First-principles data

TiTaC2 (#166) by r2SCAN meta-GGA -> shear modulus 223 GPa, Young's modulus 536 GPa